Calculated properties

β-Si3N4(10-10) with 4.5 NH2 and 4.5 NH per nm², etch step (*N)3Si(OH) + H2O(g) + H2O(g) → (*N)2Si(OH)2 + *NH + H2O(g) (H2O breaking the Si-N back bond, with a second H2O as the proton's relay), 1.32 nm² cell by transition-state theory on HSE06-D3(BJ)//r2SCAN+rVV10 with a CCSD(T) cluster correction (remark: r2SCAN+rVV10 missed its lab check on barriers) -> log10(k/s⁻¹) for barrier crossing from the adsorbed state at 25 °C -36.2, log10(k/s⁻¹) for barrier crossing from the adsorbed state at 250 °C -15.8, log10(k/s⁻¹) for barrier crossing from the adsorbed state at 600 °C -5.0
α-quartz SiO<sub>2</sub>(0001) with 9.7 OH per nm², all in geminal Si(OH)2 pairs, etch step (*O)2Si(OH)2 + HF(g) + NH3(g) → (*O)SiF(OH)2 + *OH + NH3(g) (HF breaking the Si-O back bond, with NH3 as the proton's relay), in-plane supercell area: 1.44 nm2 by transition-state theory on HSE06-D3(BJ)//r2SCAN+rVV10 (remark: r2SCAN+rVV10 missed its lab check on barriers; a lower path may exist; the products lie above the transition state) -> log10(k/s⁻¹) from the adsorbed state at 25 °C -16.2, log10(k/s⁻¹) from the adsorbed state at 250 °C -3.8, log10(k/s⁻¹) from the adsorbed state at 600 °C 2.8